First-principles data

| Compound | Symmetry | Case | Method | Remark | Result |
|---|---|---|---|---|---|
| Ti | P6/mmm | +2.4% axial strain along [1-100] at fixed cross-section | PBEsol | - | ⟨v_F⟩ 2.129 10⁵ m/s; strain-induced change in total energy 5.818 meV per atom; uniaxial stress σ (positive in tension) 4.657 GPa |
| hexagonal close-packed Ba | - | hcp (A3) input geometry | HSE06 | doubtful | ⟨v_F⟩ 3.505 10⁵ m/s |
| LiCu3 | Pm-3m | sheared by +2.4% between the [110] and [001] axes | PBEsol | doubtful | ⟨v_F⟩ 7.402 10⁵ m/s |
| InZn2 | C2/m | - | HSE06 | doubtful | ⟨v_F⟩ 16.55 10⁵ m/s |
| ZrAu2Ga | Fm-3m | - | HSE06 | doubtful | ⟨v_F⟩ 8.646 10⁵ m/s |
| MgPt2Al | P4/mmm | - | r²SCAN | doubtful | ⟨v_F⟩ 9.920 10⁵ m/s |
| InGaNBi | P3m1 | - | r²SCAN | doubtful | ⟨v_F⟩ 9.176 10⁵ m/s |
| PtCu3 | Pm-3m | at a pressure of 3 GPa | r²SCAN | doubtful | ⟨v_F⟩ 5.970 10⁵ m/s |
| La3Al | Pm-3m | - | WC | doubtful | ⟨v_F⟩ 3.058 10⁵ m/s |
| LuLaC2 | R-3m | in the unit cell of LuLaO2 | LDA | doubtful | ⟨v_F⟩ 2.525 10⁵ m/s |
| LaYCu2 | P4/mmm | - | r²SCAN+SOC | doubtful | ⟨v_F⟩ 4.705 10⁵ m/s |
| Au3Rh | Pm-3m | - | PBEsol | - | ⟨v_F⟩ 3.745 10⁵ m/s; isotropic shear modulus μ (Hill approximation) 32.37 GPa; E_VRH 92.09 GPa; C11 218.5 GPa; C12 187.0 GPa; C44 52.21 GPa |
| PtSi2 | Fm-3m | - | r²SCAN | doubtful | ⟨v_F⟩ 7.812 10⁵ m/s |
| La2RuSe | P4/mmm | - | r²SCAN+SOC | doubtful | ⟨v_F⟩ 3.152 10⁵ m/s |
| SrCa2Si | P4/mmm | - | HSE06 | - | ⟨v_F⟩ 3.855 10⁵ m/s; isotropic shear modulus μ (Hill approximation) 15.78 GPa; E_VRH 38.57 GPa; C11 54.48 GPa; C12 0.24 GPa; C13 15.07 GPa |
| MgScSn2 | P4/mmm | - | r²SCAN | doubtful | ⟨v_F⟩ 6.331 10⁵ m/s |
| Ca2PtAu | P4/mmm | - | PBEsol | - | ⟨v_F⟩ 6.781 10⁵ m/s; isotropic shear modulus μ (Hill approximation) 29.08 GPa; E_VRH 76.13 GPa; C11 98.55 GPa; C12 52.54 GPa; C13 50.86 GPa |
| Zn2Al | P-3m1 | - | rSCAN | doubtful | ⟨v_F⟩ 12.69 10⁵ m/s |
| Hf2TiRh | P4/mmm | in the unit cell of Hf2ZrRh | LDA | doubtful | ⟨v_F⟩ 2.508 10⁵ m/s |
| Rh3Cu | P4/mmm | - | PBEsol | doubtful | ⟨v_F⟩ 3.873 10⁵ m/s |
| Mg2ZrPd | P4/mmm | - | r²SCAN | doubtful | ⟨v_F⟩ 3.446 10⁵ m/s |
| Ti3Sn | Pm-3m | - | HSEsol | doubtful | ⟨v_F⟩ 2.204 10⁵ m/s |
| AuCu2In | P4/mmm | - | HSE06 | doubtful | ⟨v_F⟩ 13.43 10⁵ m/s |
| RhSn | P63/mmc | - | r²SCAN | doubtful | ⟨v_F⟩ 8.273 10⁵ m/s |